Simulation summary

HSEsol run on rhombohedral As2 Ge2 Sr1 in #166, two-dimensional structure, thickness of 3 layers finished: E_vac − E_CBM = 3.78 eV
HSEsol run on Ga2MnWO8 in Cmmm, (010) surface, 10.0 Å film finished: E_vac − E_CBM = 6.37 eV
N12-SX run on rhombohedral Bi2 Cd1 K4(11-20) slab in #166, 12.2 Å thick finished: E_vac − E_CBM = 2.14 eV
rSCAN run on monoclinic Al2 O3(010) slab in #14, 18.0 Å thick finished: E_vac − E_CBM = 3.85 eV [lab value: Al2 O3 (phase not stated): electron affinity = 1.92 eV]
DFT (LDA) run on orthorhombic As2 Ga1 In4 Sb3(100) slab in #44, 8.9 Å thick finished: E_vac − E_CBM = 4.16 eV
DFT-r2SCAN run on YSeO3F in P21/m, (010) surface, 14.0 Å film finished: E_vac − E_CBM = 2.53 eV
DFT-PBEsol run on hexagonal Cs1 I3 Mg1(10-10) slab in #194, 21.1 Å thick finished: E_vac − E_CBM = 2.09 eV
N12 run on Bi3InSe6 in P21/m, (010) surface, 6.2 Å film finished: E_vac − E_CBM = 4.05 eV
DFT (LDA) run on H1 Se2 V1, neutral missing H atom in a sheet, 48-site supercell finished: E_vac − E_CBM = 5.44 eV
HISS run on In5P4As in R-3m, (11-20) surface, 3.9 Å film (remark: doubtful) finished: E_vac − E_CBM = 4.49 eV
DFT-r2SCAN run on tetragonal Ba1 N2 Zr1(100) slab in #129, 8.3 Å thick finished: E_vac − E_CBM = 1.04 eV
DFT (LDA) run on tetragonal As1 Ga1 In2 P2(100) slab in #119, 4.1 Å thick finished: E_vac − E_CBM = 3.98 eV
DFT-r2SCAN run on hexagonal H1 S1 Sc1(11-20) slab in #187, 5.2 Å thick finished: E_vac − E_CBM = 3.69 eV
DFT-r2SCAN run on monoclinic ordered Cs0.2K0.8H(100) slab in #12, 11.7 Å thick finished: E_vac − E_CBM = 0.87 eV
DFT-r2SCAN run on rhombohedral Ge3 Se3 Sn1 Te1(11-20) slab in #160, 8.1 Å thick finished: E_vac − E_CBM = 4.03 eV
DFT (LDA) run on triclinic I2 Pd1 Se1(110) slab in #2, 10.7 Å thick finished: E_vac − E_CBM = 5.33 eV